Simulation summary

## triclinic CdGa2Se2Te2 [No. 1], Si dopant on a Ga site (site 1 of 2), 1 in 10
r2SCAN+D3(BJ)-ATM results
calculated largest energy gap near the Fermi level: 1.610 eV
calculated E_gap (HOMO-LUMO): 0.000 eV

## trigonal AcFeH6Na [No. 156]
PBE0-1/3 results
calculated largest energy gap near the Fermi level: 4.815 eV
calculated E_gap (HOMO-LUMO): 4.815 eV

## orthorhombic Br2CuLi4N [No. 71]
HISS results
calculated largest energy gap near the Fermi level: 2.882 eV
calculated E_gap (HOMO-LUMO): 2.882 eV

## CaF2 [Fm-3m], Ti substituting for Ca, 1 in 16
LDA results
calculated largest energy gap near the Fermi level: 6.004 eV
calculated E_gap (HOMO-LUMO): 0.833 eV
measured: undoped CaF2 (Fm-3m): band gap 11.6 eV (band edge from absorption shoulder above the 11.2 eV exciton peak, VUV optical spectroscopy)

## delafossite CuAlO2 [R-3m], H substituting for O, 1 in 14
GGA-PBEsol results
calculated largest energy gap near the Fermi level: 1.549 eV
calculated E_gap (HOMO-LUMO): 0.000 eV

## tetragonal nickel germanate (Ni2GeO4) [No. 141], Bi dopant on a Ge site, 1 in 4
r2SCANh results
remark: doubtful: the moment doesn't fit the electron count, so bands are partly filled on this k-mesh
calculated largest energy gap near the Fermi level: 1.109 eV
calculated E_gap (HOMO-LUMO): 0.000 eV
total spin moment per cell: 15.5 Bohr magnetons
largest atomic spin magnetic moment: 1.694 Bohr magnetons

## tetragonal zinc orthotitanate, Se dopant on an O site (next to 1 Ti and 3 Zn), 1 in 16
HSE results
calculated largest energy gap near the Fermi level: 2.905 eV
calculated E_gap (HOMO-LUMO): 2.905 eV
measured: undoped Zn2TiO4 (cubic inverse spinel, Fd-3m): optical gap 3.56 eV (direct Tauc plot, phase assigned within multiphase powder, diffuse reflectance Tauc plot)

## orthorhombic AsGaInN [No. 26]
HSE results
calculated largest energy gap near the Fermi level: 0.360 eV
calculated E_gap (HOMO-LUMO): 0.360 eV

## trigonal ordered In0.25Al0.75As [No. 156], Sn dopant on an In site, 1 in 4
MS0 results
calculated largest energy gap near the Fermi level: 0.910 eV
calculated E_gap (HOMO-LUMO): 0.000 eV

## cubic LiPbRhZr [No. 216], neutral missing Zr atom, 32-atom cell
HSE results
calculated largest energy gap near the Fermi level: 0.959 eV
calculated E_gap (HOMO-LUMO): 0.000 eV

## tetragonal germanium disulfide (GeS2) [No. 137], Bi dopant on a Ge site, 1 in 8
DD-PBE0 results
calculated largest energy gap near the Fermi level: 1.186 eV
calculated E_gap (HOMO-LUMO): 0.000 eV
measured: undoped GeS2 (amorphous, glass): optical gap 3.2 eV (approximate)

## SrMnCr2O8 [P-3], V substituting for Cr, 1 in 6
r²SCAN results
remark: not the ground state
calculated largest energy gap near the Fermi level: 0.816 eV
calculated E_gap (HOMO-LUMO): 0.000 eV